Calculated properties

[ωB97M-V//ωB97X-D3(BJ)] gas-phase silylation Ir(EtCp)(chd) + SiH4 → Ir(SiH3)(chd) + EtCpH, EtCpH: 1-ethylcyclopentadiene, chd: 1,3-cyclohexadiene (remark: not checked against measurements; the saddle lies below the separated products; part of the path wasn't followed, so the barrier may be higher): activation enthalpy at 298 K relative to the separated reactants on the singlet surface = 103.4 kJ mol⁻¹
[ωB97M(2)//PBE0-D3(BJ)] gas-phase reaction AsH2(NHtBu) → AsH2(NH2) + Me2C=CH2 (remark: not checked against measurements): enthalpy of activation at 298 K (one step) = 285.1 kJ mol⁻¹
[r2SCAN-D4//ωB97X-D3(BJ)] gas-phase reaction MoOCl4 + C6H5OH → MoO(OC6H5)Cl3 + HCl, second reactant: a molecular model of a phenolic hydroxyl; surface modeled: an oxidised carbon mask, or a resist (remark: not checked against measurements): activation enthalpy at 298 K relative to the separated reactants on the singlet surface = -3.3 kJ mol⁻¹
[PBE0-D3(BJ)//ωB97X-D3(BJ)] the gas-phase reaction HfCl4 + SiH3OH → Hf(OSiH3)Cl3 + HCl, second reactant: a molecular model of a lone silanol, in its smallest model; surface modeled: silica (remark: not checked against measurements): activation enthalpy at 298 K relative to the separated reactants on the singlet surface = -10.1 kJ mol⁻¹
[rev-vdW-DF2//PBE0-D3(BJ)] gas-phase reaction Rh(MeCp)(chd) → Rh(cyclo[CH2CHCHCHCHCH]) + cyclo[C(CH3)CHCH2CHCH], chd: 1,3-cyclohexadiene (remark: the same calculation in ωB97M-V missed its lab check on main-group barriers; the saddle lies below the separated products): activation enthalpy at 298 K (one step) = 250.9 kJ mol⁻¹
[r2SCAN+rVV10//PBE0-D3(BJ)] gas-phase reaction AlH2(CH3) → AlH(CH2) + H2 (remark: the same calculation in ωB97M-V missed its lab check on main-group barriers; the saddle lies below the separated products): activation enthalpy at 298 K (one step) = 270.5 kJ mol⁻¹
[CCSD(T)//PBE0-D3(BJ)] gas-phase reaction SeH(OiPr) → SeH(OH) + propene (remark: not checked against measurements): enthalpy of activation at 298 K (one step) = 238.0 kJ mol⁻¹
[r2SCAN-D4//ωB97X-D3(BJ)] vapor-phase conversion of Pt(CH3)2(CO)2 and AlCl3 into Pt(CH3)Cl(CO)2 and Al(CH3)Cl2 by exchange of ligands (remark: not checked against measurements; the saddle lies below the separated products): activation enthalpy at 298 K relative to the separated reactants on the singlet surface = 4.9 kJ mol⁻¹
[rev-vdW-DF2//PBE0-D3(BJ)] gas-phase reaction Al(CH2CHCH2)I2 → AlHI2 + CH2CCH2 (remark: the same calculation in ωB97M-V missed its lab check on main-group barriers): activation enthalpy at 298 K (one step) = 161.7 kJ mol⁻¹
[r2SCAN-D4//PBE0-D3(BJ)] the gas-phase reaction Y(OiPr)3 + H2O → Y(OH)(OiPr)2 + iPrOH (remark: not checked against measurements; the saddle lies below the separated products; the reactants first form a complex; the barrier from the reactants' complex may be much higher): one-step activation enthalpy at 298 K relative to the separated reactants = -88.8 kJ mol⁻¹
[r2SCAN-D4//PBE0-D3(BJ)] the gas-phase reaction Y(MeCp)3 + H2O → Y(MeCp)2(OH) + MeCpH (remark: not checked against measurements; the saddle lies below the separated products; the barrier from the reactants' complex may be much higher): one-step activation enthalpy at 298 K relative to the separated reactants = -13.6 kJ mol⁻¹
[r2SCAN-D4//ωB97X-D3(BJ)] formation of MoH(C6H6)(NH2)(CO)2 from Mo(C6H6)(CO)2 and NH3 by gas-phase oxidative addition (remark: the same calculation in ωB97M-V missed its lab check on activation energies): activation enthalpy at 298 K relative to the separated reactants on the singlet surface = 12.8 kJ mol⁻¹